Calculated properties

Q: What does HSE06 hybrid DFT give for B_Si–V_O in alpha-quartz silica (charge 0, spin 1/2, about C1 symmetry, nucleus: O with 2 Si at 1.61 to 1.63 Å, 1.63 Å from the atom with the most spin)?
A: The p-orbital spin population in the atom's PAW sphere is 0.056 electrons.